At the DFT-r2SCAN level, TiMo$_2$Sb(001) (P4/nmm) shows an adsorption energy of whole H2O in r2SCAN of -0.11 eV.

According to DFT-HSE06, ordered ReSe1.5S0.5 (P-1, triclinic) has an energy of formation of -0.53 eV/atom.

According to DFT-r2SCAN, MnAl$_2$B (Pmmm) has a shear modulus of 63 GPa and a Young's modulus of 155 GPa.

At the DFT-r2SCAN level, Sc$_2$RuPt (Fm$\bar{3}$m) shows a volume of 16.8 Å³/atom.

At the DFT-HSE06 level, Rb$_4$SnGeSi$_2$ (I$\bar{4}$) shows a calculated least direct gap of 1.72 eV and a calculated band gap with spin-orbit coupling of 1.56 eV.

At the r2SCAN+rVV10 level, MgAl$_2$Se$_4$ (I$\bar{4}$) shows a hole self-trapping energy of 0.33 eV and a depth of the self-trapped hole's level of 1.06 eV.

According to r2SCANh, LiNb$_8$O$_{16}$ (P$\bar{1}$) has an energy of formation of -2.73 eV/atom.

According to DFT-HSE06, Cu3TmI3Cl3 (P31m) (remark: 4f levels left out) has a calculated band gap of 1.52 eV.

According to the study of a defect (r2SCAN, against HSE06's band edges), a Ni dopant on a Cu site in CuBe$_2$AlS$_4$ (Pc) has a defect's formation energy in mid-gap, under the growth that favours it of 0.40 eV.

According to DFT-r2SCAN, K2NiF4-type Sr$_2$TiO$_4$ has an energy of formation of -3.36 eV/atom. In the lab, it shows a formation enthalpy of -2287.8 kJ/mol (tetragonal, 298 K).

At the r2SCANh level, TcCu16B15S32 (P-4) shows a calculated band gap of 1.61 eV.

At the DFT-r2SCAN level, dilute-limit Cu incorporation in Mn$_3$Co$_{20}$B$_6$ (Fm$\bar{3}$m) shows a heat of solution of Cu of 0.07 eV, a heat of solution of Cu at saturation of 0.07 eV, a change of volume by one atom of Cu of -0.1 Å³ and an excess of the heat at saturation over that from the element of 0.00 eV.

At the a search for surface states (r2SCAN) level, CuGaW2O8 (P2/c) shows a calculated part of the gap that surface states fill of 0.00 eV, a calculated reach of filled surface states into the gap of 0.00 eV and a calculated reach of empty surface states into the gap of 0.00 eV.

At the r2SCAN+rVV10 level, LaDyO$_2$Cl$_2$ (P4/nmm) (remark: 4f levels left out) shows a calculated band gap of 4.51 eV.

According to DFT-HSE06, Ba$_7$H$_{12}$F$_2$ (P$\bar{6}$) has a calculated band gap of 4.41 eV.

According to DFT-HSE06, Cs2PbO3 (Cmcm) has a volume of 22.7 Å³/atom.